Compound  Space group  Case  Theory  Calculated band gap [eV]  experimental value
NiSc2Mg (110)  P4/mmm  6.8 Å thick film  DFT-LDA  0.00  -
Zr4GeC2S (11-20)  P-6m2  8.4 Å thick film  WC  0.00  -
GaAg2Sr2 (100)  C2/c  15.0 Å thick film  HISS  0.00  -
Sc2SiSe (11-20)  R-3m  5.7 Å thick film  GGA-PBEsol  0.00  -
InAl2P2As  I-4m2  (100) surface, 8.0 Å film  GGA-PBEsol  1.15  -
GaNiV4 (010)  Cmmm  12.4 Å thick film  HSE12  0.00  -
AlIn3As2Sb2  P3m1  -  HSE  0.15  -
AgCu4Al3  P3m1  (11-20) surface, 4.1 Å film  HISS  0.00  -
InSrBa2 (100)  I-4  14.1 Å thick film  HSE  0.00  -
ZrOTe  P4/nmm  -  HSE06+D3  1.30  -
RbPO3  P21/c  -  r2SCAN+D3(BJ)-ATM  6.14  -
GaBNP  C2/m  2D slab, 5-layer slab  HISS+SOC  2.49  -
chalcopyrite CdGeP2  -  -  HSEsol  1.61  band gap 1.8 eV (0 K)
GaPd2  P-1  -  HSE  0.00  -
Zn2MgSe3  I-4m2  -  DFT-LDA  1.39  -
Sn2ZnSr (010)  P21/m  11.3 Å thick film  WC  0.00  -
SrO4Cl2  Ccce  2D slab, 2-layer slab  HSEsol  4.50  -
GaIn4P4Sb (100)  Imm2  4.2 Å thick film  HSE  1.17  -
Ti2CF2  P-3m1  sheet, 1 layer  mBEEF  0.00  -
Sc4C2F  R-3m  (11-20) surface, 4.9 Å film  HSE  0.00  -
Au3Ni (110)  P4/mmm  10.2 Å thick film  HSE03  0.00  -
CrSi (110)  P4/nmm  10.6 Å thick film  SCAN+rVV10  0.00  bulk CrSi (P213): band gap 0 eV (metallic, no gap)
Ni5Si  -  film, in (010) orientation,, ~11 Å thick, outermost Ni replaced by Co  HSE  0.00  -
InNa4Br5 (100)  I4/m  4.8 Å thick film  HSE  2.79  -